First-principles data

Crystal, Space group, Theory, Lowest optical phonon frequency at Γ (imaginary shown as negative) [cm^-1]
Pd4NiAuSn2, Pmmm, PBEsol, 71.04